First-principles data

[PBE+D3(BJ)] InSe (space group R3m), sheet, 2 layers: E_vac − E_VBM = 5.63 eV
[LDA] CrB4 (space group Immm), (110) surface, 4.8 Å film (remark: doubtful): E_surf = 2.89 J m-2
[HSE06@PBE] GaAl2P3 (space group Cc, No. 9), (010)-oriented surface, 11.7 Å thick: calculated bandgap energy = 1.92 eV
[PBEsol] ordered Sb2Se1.5Te1.5 (space group C2/m, No. 12), (010)-oriented surface, 4.1 Å thick: E_surf = 0.25 J m-2